Calculated properties

K2 Ni3 S4 (Fddd) was studied in r2SCAN meta-GGA, where its absolute value of eQV_zz/h at the sulfur nucleus equals 3.74 MHz and its highest ν$_{NQR}$(S) equals 1.93 MHz.